Calculated properties

Q: What does HSE06 ΔSCF on r²SCAN+rVV10 geometries give for an N atom (bonded to 2 C and Hf; one of 4 alike) of intact adsorbed Hf(NMe2)4 on AlN(10-10) with one OH on each surface Al atom and one H on each surface N atom (coverage 1.08 per nm²) (remark: its lab check passed, but had no case like this; the surface is metastable, as it has a lower form; at best metastable, as a reacted form is lower)?
A: The core-level N 1s binding energy (from the vacuum level of the adsorbate-free surface, calibrated to one measured line) is 401.93 eV and the core-level N 1s binding-energy shift (relative to the substrate's own line) is 0.04 eV.

Q: What does PBEsol ΔSCF on r²SCAN+rVV10 geometries give for an N atom (in C4H12HfN2; bonded to 2 C and Hf) of the adsorbed product of the step Hf(NMe2)3* → Hf(NMe2)2* + NMe2* (earlier: Hf(NMe2)4 dissociates at its bond to NMe2) on TiN(100) (clean surface) (coverage 0.86 per nm²) (remark: its lab check passed, but had no case like this; the program warned about the relaxation's electronic state; the product may have lower forms; the hole is probably overscreened in this small cell)?
A: The core-level N 1s binding energy (from the Fermi level, calibrated to one measured line) is 398.57 eV and the core-level N 1s binding-energy shift (relative to the substrate's own line) is 1.13 eV.

Q: What does r²SCAN ΔSCF on r²SCAN+rVV10 geometries give for a surface N atom (bonded to 3 Si; 2.0 Å below the adsorbate-free surface's top heavy atom; N-Si 1.72 to 1.75 Å) beside reacted WF6 (split into F4W (on N) and 2 × F (on Si)) on adsorbate-free β-Si3N4(10-10) (coverage 0.76 per nm²) (remark: its lab check passed, but had no case like this; other products may be lower)?
A: The core-level N 1s binding energy (from the vacuum level of the adsorbate-free surface, calibrated to one measured line) is 402.72 eV, the core-level N 1s binding-energy shift (relative to the substrate's own line) is -0.79 eV, the initial-state part of the N 1s shift (relative to the substrate's own line) is -0.75 eV and the final-state (screening) part of the N 1s shift (relative to the substrate's own line) is -0.04 eV.

Task: estimate the HSE06 ΔSCF on r²SCAN+rVV10 geometries result for an N atom (in C5H16NSi, which has no bond to the surface; bonded to H, 2 C and Si) of reacted SiMe3(NMe2) (turned into C5H16NSi (with H from the slab, with no bond to the surface)) on GaAs(100)-(2×2), ending in As dimers with one H each (coverage 0.78 per nm²) (remark: its lab check passed, but had no case like this; other products may be lower).
Answer: core-level N 1s binding energy (from the vacuum level of the adsorbate-free surface, calibrated to one measured line) 406.19 eV

Q: What does RPBE ΔSCF on r²SCAN+rVV10 geometries give for an N atom (bonded to 2 C and Si, and to Ta of the surface; one of 2 alike) of intact adsorbed SiH2(NEt2)2 on bare cubic TaN(100), distorted (coverage 0.65 per nm²) (remark: its lab check passed, but had no case like this; the thin slab distorts; the surface is metastable, as it has a lower form; the slab is probably too thin, so it may be 0.4 eV off; the hole is probably overscreened in this small cell)?
A: The core-level N 1s binding energy (from the Fermi level, calibrated to one measured line) is 399.86 eV and the core-level N 1s binding-energy shift (relative to the substrate's own line) is 1.41 eV.

Q: What does r²SCAN ΔSCF on r²SCAN+rVV10 geometries give for an N atom (bonded to 2 C and W; accepting an H bond from O) of intact adsorbed W(NtBu)2(NMe2)2 on amorphous Al2O3 with 7.2 OH per nm² (coverage 0.45 per nm²) (remark: its lab check passed, but had no case like this; one small patch, and a learned potential made the glass; the surface is metastable, as it has a lower form; at best metastable, as a reacted form is lower)?
A: The core-level N 1s binding energy (from the vacuum level of the adsorbate-free surface, calibrated to one measured line) is 402.80 eV.

Task: estimate the PBEsol ΔSCF on r²SCAN+rVV10 geometries result for an N atom (in C6H18N3Ti; bonded to 2 C and Ti, and to Cu of the surface) of the adsorbed product of the step Ti(NMe2)4 → Ti(NMe2)3* + NMe2* on Cu(100) (clean surface) (coverage 0.99 per nm²) (remark: its lab check passed, but had no case like this; the product may have lower forms).
Answer: core-level N 1s binding energy (from the Fermi level, calibrated to one measured line) 398.63 eV

Task: estimate the r²SCAN ΔSCF on r²SCAN+rVV10 geometries result for an N atom (in C9H24HfN3; bonded to 2 C and Hf, and to Zr of the surface) of the adsorbed product of the step O-H* + Hf(NEtMe)4 → O-Hf(NEtMe)3* + HNEtMe on (-111)-oriented monoclinic ZrO2 with a hydroxylated surface holding 2.3 terminal OH, 2.3 bridged OH and 2.3 H2O per square nanometre (coverage 0.75 per nm²) (remark: its lab check passed, but had no case like this; the product may have lower forms).
Answer: core-level N 1s binding energy (from the vacuum level of the adsorbate-free surface, calibrated to one measured line) 402.48 eV

Q: What does r²SCAN ΔSCF on r²SCAN+rVV10 geometries give for an N atom (in C8H24N4Ta; bonded to 2 C and Ta; N-C 1.44 to 1.45 Å, N-Ta 2.04 Å; one of 2 alike) of reacted Ta(NMe2)5 (split into C8H24FN4Ta (with F from the slab, with no bond to the surface) and C2H6N (on Si)) on (2×1)-reconstructed Si(100) surface with each dimer atom capped by one F (coverage 0.85 per nm²) (remark: its lab check passed, but had no case like this; other products may be lower)?
A: The core-level N 1s binding energy (from the vacuum level of the adsorbate-free surface, calibrated to one measured line) is 403.13 eV.

Task: estimate the HSE06 ΔSCF on r²SCAN+rVV10 geometries result for an N atom (bonded to 2 C and Hf, and to Mg of the surface; one of 3 alike) of intact adsorbed Hf(NEtMe)4 on bare MgO(100) (coverage 0.71 per nm²) (remark: its lab check passed, but had no case like this).
Answer: core-level N 1s binding energy (from the vacuum level of the adsorbate-free surface, calibrated to one measured line) 402.33 eV

Q: What does r²SCAN ΔSCF on r²SCAN+rVV10 geometries give for an N atom (bonded to 2 C and Si, and to In of the surface) of intact adsorbed SiMe3(NMe2) on InP(110) (clean surface) (coverage 0.68 per nm²) (remark: its lab check passed, but had no case like this)?
A: The core-level N 1s binding energy (from the vacuum level of the adsorbate-free surface, calibrated to one measured line) is 404.17 eV.

Q: What does r²SCAN ΔSCF on r²SCAN+rVV10 geometries give for an N atom (in C6H18N3Ti; bonded to 2 C and Ti; one of 2 alike) of the adsorbed product of the step O-H* + Ti(NMe2)4 → O-Ti(NMe2)3* + HNMe2 on hydroxyl-covered β-Ga2O3(010) slab with 5.8 terminal and 5.8 bridging OH per nm² of surface (coverage 0.73 per nm²) (remark: its lab check passed, but had no case like this; the product may have lower forms)?
A: The core-level N 1s binding energy (from the vacuum level of the adsorbate-free surface, calibrated to one measured line) is 402.67 eV.

Q: What does PBEsol ΔSCF on r²SCAN+rVV10 geometries give for an N atom (bonded to 2 C, and to La of the surface) of intact adsorbed pyridine on bare hexagonal La2O3(0001) surface (coverage 0.83 per nm²) (remark: its lab check passed, but had no case like this; a little less sure, as it converged slowly)?
A: The core-level N 1s binding energy (from the vacuum level of the adsorbate-free surface, calibrated to one measured line) is 404.29 eV.

Task: estimate the r²SCAN ΔSCF on r²SCAN+rVV10 geometries result for an N atom (bonded to H and 2 C, and to W of the surface) of intact adsorbed HNMe2 on bare W(110) (coverage 0.88 per nm²) (remark: its lab check passed, but had no case like this).
Answer: core-level N 1s binding energy (from the Fermi level, calibrated to one measured line) 400.08 eV

Q: What does r²SCAN ΔSCF on r²SCAN+rVV10 geometries give for a surface N atom (bonded to 3 Ga, and to Ta of the adsorbate; 0.1 Å above the adsorbate-free surface's top heavy atom; one of 2 alike) beside intact adsorbed TaCl5 on GaN(10-10) (clean surface) (coverage 1.01 per nm²) (remark: its lab check passed, but had no case like this; partly dissociated, with a bond stretched by over 18%)?
A: The core-level N 1s binding energy (from the vacuum level of the adsorbate-free surface, calibrated to one measured line) is 402.04 eV, the core-level N 1s binding-energy shift (relative to the substrate's own line) is 0.25 eV, the initial-state part of the N 1s shift (relative to the substrate's own line) is 0.37 eV and the final-state (screening) part of the N 1s shift (relative to the substrate's own line) is -0.12 eV.

Q: What does HSE06 ΔSCF on r²SCAN+rVV10 geometries give for an N atom (bonded to 3 C, and to Ti of the surface) of intact adsorbed NEt3 on hydroxylated anatase TiO2(001), with 4.7 terminal OH per nm² (coverage 0.78 per nm²) (remark: the real surface's full reconstruction is left out; at best metastable, as a reacted form is lower)?
A: The core-level N 1s binding energy (from the vacuum level of the adsorbate-free surface, calibrated to one measured line) is 404.69 eV.

Task: estimate the RPBE ΔSCF on r²SCAN+rVV10 geometries result for an N atom (bonded to 2 C and Hf) of intact adsorbed Hf(NEt2)4 on Mo(110) (clean surface) (coverage 0.65 per nm²) (remark: its lab check passed, but had no case like this; the hole is probably overscreened in this small cell; a charge-transfer final state, so the main line may lie higher).
Answer: core-level N 1s binding energy (from the Fermi level, calibrated to one measured line) 397.99 eV

Q: What does PBEsol ΔSCF on r²SCAN+rVV10 geometries give for an N atom (bonded to 2 C and Ta, and to Ti of the surface; one of 2 alike) of intact adsorbed Ta(NtBu)(NEt2)3 on TiSi2(001) (Strukturbericht C54, clean surface) (coverage 0.64 per nm²) (remark: its lab check passed, but had no case like this; the thin slab distorts; the surface is metastable, as it has a lower form; partly dissociated, with a bond stretched by over 18%; at best metastable, as a reacted form is lower; a bond of the surface opens)?
A: The core-level N 1s binding energy (from the Fermi level, calibrated to one measured line) is 398.32 eV.

Q: What does PBEsol ΔSCF on r²SCAN+rVV10 geometries give for an N atom (in C6H18N3Zr; bonded to 2 C and Zr; one of 2 alike) of the adsorbed product of the step O-Zr(NEtMe)3* + NH3 → O-Zr(NH2)(NEtMe)2* + HNEtMe (earlier: Zr(NEtMe)4 binds at O-H and loses NEtMe as HNEtMe) on α-cristobalite SiO2 (101) with silanol number αOH = 4.9 nm⁻² (single silanols) (coverage 0.61 per nm²) (remark: its lab check passed, but had no case like this; the product may have lower forms)?
A: The core-level N 1s binding energy (from the vacuum level of the adsorbate-free surface, calibrated to one measured line) is 403.04 eV.

Task: estimate the RPBE ΔSCF on r²SCAN+rVV10 geometries result for an N atom (in C4H12N2Ti; bonded to 2 C and Ti) of the adsorbed product of the step Ti(NMe2)3* → Ti(NMe2)2* + NMe2* (earlier: Ti(NMe2)4 dissociates at its bond to NMe2) on Ir(111) (clean surface) (coverage 0.98 per nm²) (remark: its lab check passed, but had no case like this; the product may have lower forms).
Answer: core-level N 1s binding energy (from the Fermi level, calibrated to one measured line) 397.64 eV

Task: estimate the HSE06 ΔSCF on r²SCAN+rVV10 geometries result for a surface N atom (bonded to 2 H and Si, and to C of the adsorbate; donating an H bond to N; 0.6 Å below the adsorbate-free surface's top heavy atom) beside intact adsorbed acetone on amorphous Si2N2O surface with NH2, OH and NH densities of 1.7, 3.4 and 3.4 nm⁻², respectively (coverage 0.85 per nm²) (remark: its lab check passed, but had no case like this; one small patch, and a learned potential made the glass; the surface is metastable, as it has a lower form).
Answer: core-level N 1s binding energy (from the vacuum level of the adsorbate-free surface, calibrated to one measured line) 404.87 eV and core-level N 1s binding-energy shift (relative to the substrate's own line) 2.61 eV

Q: What does RPBE ΔSCF on r²SCAN+rVV10 geometries give for an N atom (bonded to 2 C and Hf; N-C 1.40 to 1.46 Å, N-Hf 2.11 Å; one of 3 alike) of intact adsorbed Hf(NEt2)4 on (2×2)-O/Ru(0001) (0.25 ML, hcp hollow) (coverage 0.57 per nm²) (remark: its lab check passed, but had no case like this)?
A: The core-level N 1s binding energy (from the Fermi level, calibrated to one measured line) is 397.29 eV.

Task: estimate the PBEsol ΔSCF on HSE06 geometries result for an added N atom (bonded to 1 O at 1.51 Å, 1 Ga at 1.93 Å, 1 Zn at 2.14 Å and 1 Hf at 2.34 Å; 0.2 Å into the amorphous HfO2 from the interface) at an O vacancy with added N (charge +1; 0.2 Å into the amorphous HfO2 from the interface) in a stack of amorphous HfO2/amorphous InGaZn4O7 heterostructure (remark: atoms' shifts narrowly missed their lab check; one small model of the interface).
Answer: core-level N 1s binding energy (on a scale that puts the mean O 1s line of the amorphous HfO2 at 531 eV, calibrated to one measured line of each element) 399.66 eV

Q: What does PBEsol ΔSCF on r²SCAN+rVV10 geometries give for an N atom (in C4H13N2OZr; bonded to 2 C and Zr, and to Hf of the surface; one of 2 alike) of the adsorbed product of the step O-Zr(NMe2)3* + H2O → O-Zr(NMe2)2(OH)* + HNMe2 (earlier: Zr(NMe2)4 binds at O-H and loses NMe2 as HNMe2) on monoclinic HfO2(-111) hydroxylated to 2.3 bridged and 2.3 terminal OH groups/nm² (coverage 0.76 per nm²) (remark: its lab check passed, but had no case like this; the product may have lower forms)?
A: The core-level N 1s binding energy (from the vacuum level of the adsorbate-free surface, calibrated to one measured line) is 403.25 eV.